Hf5Ge3 in P63/mcm, -1% biaxial strain in the (10-10) plane by PET-OMat-S (machine-learned potential) -> mean atomic volume 19 Å3/atom